HISS predicts that Cu$_8$Ni$_4$In$_3$Sn [I4mm] (remark: doubtful: it includes the strain energy of another functional's geometry) has an excess enthalpy over a mechanical mixture of P4/nmm Cu$_2$NiSn and P4/nmm Cu$_2$NiIn of -2.605 meV per atom.